the second transition state in the aqueous cleavage of the Y-O bond of Y(OH)2(H2O)-OSi(OH)3 (a cluster model of a silicate of Y) by HF2⁻, 3 further explicit waters, etchant at 1 mol/L, a path on which the metal first binds the new group; at this point: Y-F forms by ωB97M-V/SMD//B3LYP-D4 → Wiberg bond order (WBO) of the forming yttrium–fluorine bond 0.13